Calculated properties

With GGA-PBEsol, we obtain for Sc-doped rutile TiO2 with 2 Sc replacing Ti and 1 O vacancy per 24 formula units (lowest-energy config. found, stress = 0, SG P1, ideal rutile axes, a ≤ b) (remark: the same calculation in PBEsol on the r2SCAN+rVV10 structure missed its lab check) an optical dielectric constant ε_opt (E ∥ a) of 6.63, a bb component of the electronic dielectric tensor of 6.61 and an electronic (ion-clamped) permittivity along c of 7.88.